First-principles data

r²SCAN+rVV10 run on NaTa4Ni20Cu4Te4 in I4/mmm finished: modulus of rigidity (G) = 46 GPa, modulus of elasticity = 119 GPa